DFT results

| Formula | Symmetry | Theory | Cell volume per atom [Å^3/atom] |
|---|---|---|---|
| Ir2BaO6 | P-31m | GGA-PBEsol | 14.8 |